DFT results

crystal; system; theory; remark; Ga 1s binding energy shift in the initial-state approximation, relative to the Ga mean in the pristine film [eV]; change in the atom's initial-state Ga 1s binding energy on introducing the defect [eV]
low-density a-InGaZnO₄ model with ρ = 5.24 g·cm⁻³; "Ga atom (bonded to 4 O; 3.82 Å from the defect) at interstitial H (charge -1; as H on metal; nearest metals Ga at 1.6 Å, Zn at 1.8 Å, Ga at 3.0 Å, Zn at 3.2 Å and Ga at 3.3 Å)"; DFT (r2SCAN); "not checked against measurements; a learned potential made the glass; usually not the lowest form at this charge; without the cell's charged background, about 0.2 eV higher per unit of positive charge; with the core hole its sign may differ"; -0.06; 0.19
Ga₂O₃ in the amorphous state; "Ga atom (bonded to 4 O; to 5 O without the defect; 2.07 Å from the defect) at an O vacancy (charge +2; the missing O was bonded to 3 Ga; nearest metals Ga at 2.1 Å, Ga at 2.4 Å, Ga at 3.0 Å, Ga at 3.2 Å and Ga at 3.5 Å)"; DFT (r2SCAN); "not checked against measurements; a learned potential made the glass; the structure isn't a minimum in HSE06; includes a lasting rearrangement of the glass; without the cell's charged background, about 0.2 eV higher per unit of positive charge; with the core hole its sign may differ"; 0.27; -0.07